{"formula": "NbMo", "sg": "Amm2", "xc": "SevenNet-0 (machine-learned potential)", "volume [Å^3/atom]": 17.0}
{"formula": "Sn2OBr2", "sg": "C2/m", "xc": "r2SCAN+rVV10", "softest optical mode frequency at q = 0 (negative if unstable) [cm-1]": 38.45}
{"formula": "OsGa3", "sg": "P42/mnm", "case": "(001)-plane biaxial strain: +1.2%", "xc": "Hartree-Fock+SOC", "computed lowest direct band-gap energy E_dir [eV]": 6.110}
{"formula": "fcc copper", "case": "+1.5% biaxial strain parallel to (110), zero out-of-plane strain", "xc": "MN12-L", "DOS within ~0.2 eV of E_F [states/eV per atom]": 0.289, "average band velocity magnitude at E_F [10⁵ m/s]": 11.39}
{"formula": "SrAuZn2Sn", "sg": "I4mm", "xc": "AM05", "heat of formation [eV per atom]": -0.42}
{"formula": "LaHS2", "sg": "P21/m", "xc": "LDA", "m_e* [m_0]": 2.20}
{"formula": "Nb3Mn2Ag", "sg": "P4/mmm", "xc": "r²SCAN", "volume [Å^3/atom]": 15.5}
{"formula": "ordered Sn0.2Ge0.8", "sg": "R3m", "xc": "optB88-vdW", "DOS within ~0.2 eV of E_F [states/eV per atom]": 0.054}
{"formula": "ZnBeSe2", "sg": "I-42d", "case": "+4.5% shear deformation between [110] and [001]", "xc": "r2SCAN+D3(BJ)", "remark": "without LO-TO splitting", "maximum zone-center phonon frequency (no LO-TO splitting) [cm-1]": 531}
{"formula": "h-boron nitride", "sg": "P63/mmc", "case": "-0.5% [11-20] uniaxial strain", "xc": "rev-vdW-DF2", "elastic strain energy [meV atom⁻¹]": 0.622, "tension-positive uniaxial stress [GPa]": -4.248}
{"formula": "Ti3S4Te2", "sg": "P3m1", "case": "on the lattice of Zr3S4Te2", "xc": "r2SCAN+D3(BJ)", "avg. NN distance r_NN [Å]": 2.552, "avg. 1NN shell distance (Ti site) [Å]": 2.476}
{"formula": "AgAlTe2", "sg": "P42/m", "xc": "WC", "heat of formation [eV per atom]": -0.16}